First-principles data

As2Te2S [R-3m] | r2SCAN+D4 | density: 5.63 g cm⁻³ | energy relative to competing phases: 35 meV/atom
ZnNi3O7 [R-3] | r2SCAN+U | density: 5.32 g cm⁻³ | energy relative to competing phases: 118 meV/atom
Ti4Be5Si3 [Pm] | r2SCAN | density: 3.70 g cm⁻³ | energy relative to competing phases: 33 meV/atom | energy of cohesion: 4.81 eV/atom | DOS at the Fermi level: 0.44 per eV per atom
Ba3P [C2/m] | r2SCAN+rVV10 | density: 3.47 g cm⁻³ | energy of cohesion: 3.32 eV/atom | DOS at the Fermi level: 0.382 per eV per atom
Ba2BiHgO6 [R-3] | r2SCAN | density: 8.23 g cm⁻³ | energy of cohesion: 4.04 eV/atom | DOS at the Fermi level: 0.229 per eV per atom
VMn2Co3Ge3 [Ima2] | r2SCAN | density: 7.89 g cm⁻³ | energy relative to competing phases: 25 meV/atom | energy of cohesion: 4.37 eV/atom | DOS at the Fermi level: 0.32 per eV per atom
LiAsSe2 [P21/c] | r2SCAN+rVV10 | density: 4.56 g cm⁻³ | energy of cohesion: 3.15 eV/atom
BaZn2Sb2 [Pnma] | r2SCAN | density: 6.08 g cm⁻³ | energy relative to competing phases: -64 meV/atom | energy of cohesion: 2.68 eV/atom
Re2SiO6 [P-31m] | r2SCAN | density: 9.96 g cm⁻³ | energy relative to competing phases: 80 meV/atom | energy of cohesion: 6.11 eV/atom
AgZn2GaSe4 [I-4] | r2SCAN | density: 5.45 g cm⁻³ | energy of cohesion: 3.02 eV/atom
Rh3InBi2 [P-6c2] | rev-vdW-DF2 | density: 11.17 g cm⁻³ | energy relative to competing phases: 86 meV/atom | DOS at the Fermi level: 0.56 per eV per atom
Y2Ag7O2Br7Cl2 [P4/nmm] | r2SCAN | density: 5.99 g cm⁻³ | energy relative to competing phases: 22 meV/atom | energy of cohesion: 3.63 eV/atom